Simulation summary

crystal	space group	method	result
ZrAuGa2 intermetallic	#123	r2SCAN meta-GGA	formation energy -0.56 eV/atom
ordered Mo0.75W0.25Te2	#187	rVV10	computed band gap 0.87 eV